Calculated properties

crystal & space group & theory & remark & maximum zone-center phonon frequency (no LO-TO splitting) [cm⁻¹] \\
\hline
InGaPSb & R3m & PET-OMAD-S (machine-learned potential) & without LO-TO splitting & 330 \\
marcasite-type OsSb$_2$ & - & DFT-r2SCAN & without LO-TO splitting & 234 \\